Computed values

W solute at the Σ7(321)[$\bar{1}$11] STGB of fcc Rh, Rh substitutional site, 0.5 Å off the boundary plane, 1 solute/0.81 nm² by DFT (r2SCAN) (remark: this method missed its lab check) => dopant or impurity segregation energy, bulk Rh substitutional site as zero (negative if trapped) 0.13 eV